Computed values

tetragonal CeCuOTe (P4/nmm, no. 129)
functional: PBEsol
magnetization M: 0.25 Bohr magnetons per atom

cubic PdPS (P213, no. 198), (001) surface plane, 11.6 Å thick film
functional: HSE06
theoretical direct band gap: 0.457 eV
observed: bulk PdPS (Pbcn): optical gap = 1.38 eV (single crystal, 298 K, optical transmission)

3R-ScAgO2, (11-20) surface plane, 4.8 Å thick film
functional: MGGAC
ionization energy: 4.87 eV

monoclinic LiAlSi2O6 (C2/c, no. 15)
functional: HISS
theoretical direct band gap: 8.829 eV

Pd5Ni (P4/mmm), (101) surface, 7.9 Å film
functional: HSE06
electron work function: 4.56 eV

monoclinic Sc3HfAl8 (Cm, no. 8), neutral Hf-on-Sc antisite defect (next to 12 Al and 4 Sc), vs. pure elements, 36 atoms/cell
functional: vdW-DF-cx
remark: doubtful: it includes the strain energy of another functional's geometry
ΔE_f: 0.23 eV

Te (P3121), (0001) surface, 9.9 Å film
functional: HSE06
electron work function: 4.74 eV
observed: Te (hexagonal, P3121): work function = 4.95 eV

tetragonal TaNi9Sb2 (P4/mmm, no. 123), neutral Ni vacancy (site 1 of 4), 48-atom simulation cell
functional: PBEsol
average DOS within approximately ±0.4 eV of the Fermi level: 0.672 states/eV per atom

orthorhombic Ca3InN3 (Cmcm, no. 63), neutral Ca vacancy (site 2 of 2), 28-atom simulation cell
functional: r²SCAN
theoretical energy gap between occupied and unoccupied states: 0.000 eV

triclinic Rh8Al5Ga3 (P1, no. 1)
functional: TM
remark: doubtful: it includes the strain energy of another functional's geometry
ΔE_f: -0.82 eV per atom

tetragonal SrAu4ZnIn (I-4m2, no. 119)
functional: PBEsol
theoretical electronic band gap: 0.00 eV

tetragonal Y8Ge5Te (I-4, no. 82), Pb at the Ge position (site 1 of 2), 1 out of 10
functional: HSE06
substitutional energy: 0.78 eV